First-principles data

Formula	Space group	Method	Result
Sr3RhC4	C2/m, #12	r²SCAN	unscreened free-carrier plasma energy ħω_p 2.25 eV; minimum unscreened plasma energy over polarizations 1.95 eV; lowest volume plasmon energy Ep 12.75 eV; total solar absorptance of an opaque surface 70 %; T_vis of a 10 nm film 51 %; width of the hyperbolic frequency range 0.00 eV
Sc2W3Si4	P21/c, #14	r²SCAN	unscreened free-carrier plasma energy ħω_p 1.89 eV; minimum unscreened plasma energy over polarizations 1.78 eV; lowest volume plasmon energy Ep 20.14 eV; total solar absorptance of an opaque surface 46 %; T_vis of a 10 nm film 25 %; width of the hyperbolic frequency range 0.00 eV
V2W3Mo2	C2/m, #12	r²SCAN	unscreened free-carrier plasma energy ħω_p 6.46 eV; minimum unscreened plasma energy over polarizations 5.98 eV; lowest volume plasmon energy Ep 10.89 eV; plasmonic quality factor −ε1/ε2 at 633 nm 0.03; total solar absorptance of an opaque surface 36 %; T_vis of a 10 nm film 17 %
La2Pd3Al4Si	P-4m2	r²SCAN	unscreened free-carrier plasma energy ħω_p 3.96 eV; minimum unscreened plasma energy over polarizations 2.17 eV; lowest volume plasmon energy Ep 13.32 eV; plasmonic quality factor −ε1/ε2 at 633 nm 0.16; total solar absorptance of an opaque surface 39 %; T_vis of a 10 nm film 26 %
Ca2Ag2Al	C2/m	r²SCAN	unscreened free-carrier plasma energy ħω_p 3.66 eV; minimum unscreened plasma energy over polarizations 2.92 eV; lowest volume plasmon energy Ep 10.84 eV; plasmonic quality factor −ε1/ε2 at 633 nm 0.98; total solar absorptance of an opaque surface 29 %; T_vis of a 10 nm film 37 %
ordered Hf0.5Ti0.5C	R-3m, #166	r²SCAN	unscreened free-carrier plasma energy ħω_p 3.77 eV; lowest volume plasmon energy Ep 22.23 eV; total solar absorptance of an opaque surface 51 %; T_vis of a 10 nm film 30 %; width of the hyperbolic frequency range 0.00 eV; average imaginary part of the interband relative permittivity (800–2500 nm) 25
Ba2MgPd4Sn3	P-4m2, #115	r²SCAN	unscreened free-carrier plasma energy ħω_p 3.93 eV; minimum unscreened plasma energy over polarizations 3.13 eV; lowest volume plasmon energy Ep 11.03 eV; plasmonic quality factor −ε1/ε2 at 633 nm 0.47; total solar absorptance of an opaque surface 39 %; T_vis of a 10 nm film 42 %
Au4GaBi2Sb	P2/m, #10	r²SCAN	unscreened free-carrier plasma energy ħω_p 7.34 eV; minimum unscreened plasma energy over polarizations 6.85 eV; lowest volume plasmon energy Ep 9.88 eV; plasmonic quality factor −ε1/ε2 at 633 nm 1.2; total solar absorptance of an opaque surface 17 %; T_vis of a 10 nm film 16 %
Y2Ga	I4/mcm, #140	r²SCAN	unscreened free-carrier plasma energy ħω_p 3.30 eV; minimum unscreened plasma energy over polarizations 2.67 eV; lowest volume plasmon energy Ep 13.01 eV; plasmonic quality factor −ε1/ε2 at 633 nm 0.08; total solar absorptance of an opaque surface 50 %; T_vis of a 10 nm film 43 %
TiCoPd2	P4/mmm, #123	r²SCAN	unscreened free-carrier plasma energy ħω_p 3.22 eV; minimum unscreened plasma energy over polarizations 2.96 eV; lowest volume plasmon energy Ep 10.66 eV; total solar absorptance of an opaque surface 38 %; T_vis of a 10 nm film 9 %; width of the hyperbolic frequency range 0.00 eV
LaTaN2	Pnma, #62	r²SCAN	unscreened free-carrier plasma energy ħω_p 3.09 eV; minimum unscreened plasma energy over polarizations 2.54 eV; lowest volume plasmon energy Ep 2.85 eV; photon-energy span of the clear window above the plasmon 0.00 eV; total solar absorptance of an opaque surface 51 %; T_vis of a 10 nm film 42 %
YZrRhCu	F-43m, #216	r²SCAN	unscreened free-carrier plasma energy ħω_p 4.70 eV; lowest volume plasmon energy Ep 12.52 eV; plasmonic quality factor −ε1/ε2 at 633 nm 0.15; total solar absorptance of an opaque surface 41 %; T_vis of a 10 nm film 39 %; average imaginary part of the interband relative permittivity (800–2500 nm) 39
FeNi6As	P4/mmm, #123	r²SCAN	unscreened free-carrier plasma energy ħω_p 4.32 eV; minimum unscreened plasma energy over polarizations 3.96 eV; lowest volume plasmon energy Ep 16.68 eV; plasmonic quality factor −ε1/ε2 at 633 nm 0.45; total solar absorptance of an opaque surface 34 %; T_vis of a 10 nm film 17 %
Ni4ZnB	Immm, #71	r²SCAN	unscreened free-carrier plasma energy ħω_p 3.60 eV; minimum unscreened plasma energy over polarizations 3.21 eV; lowest volume plasmon energy Ep 15.14 eV; plasmonic quality factor −ε1/ε2 at 633 nm 0.63; total solar absorptance of an opaque surface 34 %; T_vis of a 10 nm film 31 %
Ca2Pd7InP3	I-4m2, #119	r²SCAN	unscreened free-carrier plasma energy ħω_p 3.48 eV; minimum unscreened plasma energy over polarizations 2.06 eV; lowest volume plasmon energy Ep 14.10 eV; plasmonic quality factor −ε1/ε2 at 633 nm 0.12; total solar absorptance of an opaque surface 42 %; T_vis of a 10 nm film 31 %
Ba2AgAu3Al4	P-4m2, #115	r²SCAN	unscreened free-carrier plasma energy ħω_p 4.00 eV; minimum unscreened plasma energy over polarizations 3.14 eV; lowest volume plasmon energy Ep 8.54 eV; plasmonic quality factor −ε1/ε2 at 633 nm 0.54; total solar absorptance of an opaque surface 34 %; T_vis of a 10 nm film 28 %
Y3MgN	Cmmm, #65	r²SCAN	unscreened free-carrier plasma energy ħω_p 1.62 eV; minimum unscreened plasma energy over polarizations 1.10 eV; lowest volume plasmon energy Ep 8.08 eV; total solar absorptance of an opaque surface 52 %; T_vis of a 10 nm film 30 %; width of the hyperbolic frequency range 0.00 eV
TaCrPt6	P4/mmm	r²SCAN	unscreened free-carrier plasma energy ħω_p 3.56 eV; minimum unscreened plasma energy over polarizations 3.21 eV; total solar absorptance of an opaque surface 39 %; T_vis of a 10 nm film 15 %; width of the hyperbolic frequency range 0.00 eV; average imaginary part of the interband relative permittivity (800–2500 nm) 41
ordered RhSb0.5As0.5	Pmn21, #31	r²SCAN	unscreened free-carrier plasma energy ħω_p 3.26 eV; minimum unscreened plasma energy over polarizations 2.47 eV; lowest volume plasmon energy Ep 20.07 eV; total solar absorptance of an opaque surface 49 %; T_vis of a 10 nm film 22 %; width of the hyperbolic frequency range 0.00 eV
MgInGa	P-62m, #189	r²SCAN	unscreened free-carrier plasma energy ħω_p 5.95 eV; minimum unscreened plasma energy over polarizations 4.92 eV; lowest volume plasmon energy Ep 12.22 eV; plasmonic quality factor −ε1/ε2 at 633 nm 1.1; total solar absorptance of an opaque surface 19 %; T_vis of a 10 nm film 11 %
cerium tetraboride (CeB4)	P4/mbm, #127	r²SCAN	unscreened free-carrier plasma energy ħω_p 2.88 eV; minimum unscreened plasma energy over polarizations 2.51 eV; lowest volume plasmon energy Ep 17.60 eV; total solar absorptance of an opaque surface 49 %; T_vis of a 10 nm film 18 %; width of the hyperbolic frequency range 0.00 eV
CrMnCuAu	I-4m2	r²SCAN	unscreened free-carrier plasma energy ħω_p 5.23 eV; minimum unscreened plasma energy over polarizations 4.87 eV; lowest volume plasmon energy Ep 10.87 eV; total solar absorptance of an opaque surface 45 %; T_vis of a 10 nm film 23 %; width of the hyperbolic frequency range 0.00 eV
SnNbSe2	P63/mmc, #194	r²SCAN	unscreened free-carrier plasma energy ħω_p 3.91 eV; minimum unscreened plasma energy over polarizations 2.03 eV; lowest volume plasmon energy Ep 19.03 eV; total solar absorptance of an opaque surface 51 %; T_vis of a 10 nm film 40 %; width of the hyperbolic frequency range 0.44 eV
TiNi15Sn4	P4/mmm	r²SCAN	unscreened free-carrier plasma energy ħω_p 1.95 eV; minimum unscreened plasma energy over polarizations 1.55 eV; lowest volume plasmon energy Ep 16.20 eV; plasmonic quality factor −ε1/ε2 at 633 nm 0.51; total solar absorptance of an opaque surface 35 %; T_vis of a 10 nm film 23 %